With rev-vdW-DF2, we obtain for the band of the O-H stretch of weakly hydrogen-bonded OH bonded to Si (one mode per cell) at the reacting site after the step O-H* + Si2Cl6 → O-Si(SiCl3)Cl2* + HCl (SiCl3 = trichlorosilyl) on a-SiO2 with 4.1 surface OH sites per nm² (1.5 nm² cell) (remark: one small patch, and a learned potential made the glass; the product may have lower forms) an average length of the bonds undergoing the stretching vibration of 0.978 Å.

Calculations on a surface Ru atom (bonded to 9 Ru, and to Cl of the adsorbate; level with the adsorbate-free surface's top heavy atom; one of 7 alike) beside the adsorbed product of the step WCl4* → WCl3* + Cl* (earlier: WCl5 dissociates at its bond to Cl) on adsorbate-free Ru (0001) facet (coverage 0.99 per nm²) with RPBE ΔSCF on r2SCAN+rVV10 geometries (remark: its lab check passed, but had no case like this; the product may have lower forms) yield a Ru 3d5/2 binding energy (referenced to the Fermi level, calibrated to one measured line) of 279.71 eV and a Ru 3d5/2 core-level shift with respect to the substrate line of -0.28 eV.

With rev-vdW-DF2//r2SCAN+rVV10, we obtain for H2O adsorbed on bare InAs(110) (coverage 0.64 per nm², intact) (remark: the same calculation in r2SCAN+rVV10 missed its lab check) an energy of adsorption, negative when adsorption is favorable of -0.72 eV.

Calculations on Si–O bond cleavage in SiF3-OAs(OH)2 (a cluster model of As-doped oxide) by aqueous HF (3 further explicit waters, etchant at 1 mol/L, associative path) with LC-ωPBE-D3(BJ)/SMD//B3LYP-D4 (remark: this method missed its lab check; in ωB97M-V/SMD it lies below a neighboring minimum, so is no barrier from that side) yield a Gibbs energy ΔG of transition state 3 (hydrogen transfer step) with respect to infinitely separated reactants at 25 °C of 1.1 kJ mol⁻¹ and a Gibbs free energy change at 25 °C from the separated reactants to transition state 4 (H-transfer step) of 3.1 kJ mol⁻¹.